Calculated properties

formula & symmetry & case & functional & remark & result \\
\hline
Cs2GeI3Br & Cmc21 & - & HSE06 hybrid DFT & - & theoretical minimum direct band gap 1.83 eV \\
LiSmSe2 & R-3m & carriers: both & a thermal average over PBEsol's bands (fitted to HSE06's) & - & electron conductivity effective mass (HSE06) 0.412 m0; hole conductivity effective mass (HSE06 bands) 0.673 m0 \\
NaAgAl2Cl8 & I-4 & - & HSE06 hybrid DFT & - & theoretical band gap Eg 5.19 eV \\
LiAg3Te2 & Pc & - & r2SCAN meta-GGA & - & formation enthalpy -0.32 eV per atom \\
Rb3Ta3V2O14 & P31m & - & r2SCAN meta-GGA & - & ε∞ (r2SCAN) 4.42 \\
AgSnCl3 & R3c & - & r2SCAN+rVV10 & - & ρ_calc 4.10 g/cm3; E_hull (compound itself excluded from the hull) 37 meV/atom; cohesive energy 3.08 eV per atom \\
RaAcAu3Pb & P3m1 & - & DFT (PBEsol) & - & ρ_calc 11.98 g/cm3; total density of states (TDOS) at EF 0.43 per eV per atom \\
Ba2AsCl & P63/mmc & - & r2SCAN+rVV10 & - & ρ_calc 4.39 g/cm3; E_hull (compound itself excluded from the hull) 28 meV/atom; cohesive energy 4.21 eV per atom \\
Sn(NH3)2Br2 & Imm2 & - & DD-r2SCANH with spin-orbit coupling & - & theoretical band gap Eg 3.70 eV \\
ZnGa2AsP2H3Se & Cmc21 & - & the Wannier-Mott model (on r2SCAN's masses and permittivity) & - & exciton Bohr radius (Wannier-Mott model) 28.2 Å; Wannier-Mott exciton binding energy 0.038 eV \\
ScAgZnAsP & P3m1 & - & DFT (PBE) & without LO-TO splitting & highest Γ-point phonon frequency 267 1/cm \\
AcGaO & I41/amd & - & r2SCAN+rVV10, for the best-conducting or the mean polarisation & - & lowest plasmon energy (best-conducting or mean polarization) 1.59 eV \\
PdIn3 & P4/mmm & - & r2SCAN meta-GGA & - & ρ_calc 8.53 g/cm3; E_hull (compound itself excluded from the hull) 134 meV/atom; cohesive energy 3.07 eV per atom; total density of states (TDOS) at EF 0.36 per eV per atom \\
inverse Heusler Fe2CoSi & F-43m & - & r2SCAN meta-GGA & - & ρ_calc 7.65 g/cm3; E_hull (compound itself excluded from the hull) 8 meV/atom; cohesive energy 5.00 eV per atom; total density of states (TDOS) at EF 0.56 per eV per atom \\
La2CI & P63/mmc & - & PBEsol, from the Fermi surface & - & average plasma frequency 2.90 eV \\
Li2PbBi & Fm-3m & - & r2SCAN meta-GGA & - & minimum ħω_p over polarizations 8.45 eV; flat-surface solar absorptance 11 %; −Re(ε)/Im(ε) at a wavelength of 300 nm 0.00; reflectance (300 nm) 19 %; daylight transmittance at a film thickness of 10 nm 37 %; reflectance contrast between polarisations at 300 nm 0 points \\
Na2SnOTe & Immm & - & r2SCAN meta-GGA & - & total magnetic moment per atom 0.00 Bohr magnetons per atom \\
LaGe5 & Immm & - & r2SCAN meta-GGA & - & frequency of the highest optical mode at q = 0 neglecting LO–TO splitting 221 1/cm; wavenumber of the softest optical phonon 74 1/cm; ν(La) for oscillation in unison with its own images 104 1/cm \\
AgCdAl8 & R3m & - & anisotropic Eliashberg theory in r2SCAN & - & Tc within anisotropic Migdal-Eliashberg theory at the r2SCAN level 0.3 K \\
KAuS5 & Ibam & - & r2SCAN+rVV10 & - & pressure derivative of the average refractive index (dn/dP) 72.78 10⁻³ per GPa; largest stress-optical coefficient 59.31 per TPa; highest AO figure of merit for longitudinal acoustic waves 181.6 10⁻¹⁵ s³/kg; maximum n⁷p²/(ρv) for Brillouin scattering 2525.2 10⁻⁹ m² s/kg \\
3R delafossite YCuO2 & - & temperature: 300, grain: 20 & r2SCAN meta-GGA & - & r2SCAN-BTE phonon thermal conductivity at 300 K, maximised over all directions 23.61 W/(m·K); r2SCAN-BTE orientationally averaged lattice thermal conductivity at 300 K in the isotopically pure limit 20.38 W/(m·K); four-phonon scattering fraction for heat-carrying modes at 300 K from the Boltzmann transport equation with r2SCAN 17 %; Λ at κ_cum/κL = 0.5 (r2SCAN phonon BTE, 300 K) 133.3 nm \\
scandium thiophosphate (ScPS4) & P-1 & - & r2SCAN+rVV10 & - & wavenumber of the softest optical phonon 98 1/cm; highest optical phonon frequency for q → 0 including the nonanalytic term 628 1/cm \\
Zn2SeCl2 & C2 & - & r2SCAN+rVV10 & - & VB1–VB2 splitting at the VBM 0.22 eV; smallest splitting between the lowest and next conduction bands near the conduction band minimum 0.96 eV; minimum energy spacing between the highest and second-highest valence bands near the band edge 0.00 eV; energy separation between the CBM and the opposite-spin conduction band edge 0.00 eV; splitting between the spin-up and spin-down valence band maxima 0.00 eV \\
Li4Ni3FeO8 & P-1 & - & r2SCANh & - & V/N 8.4 Å^3/atom \\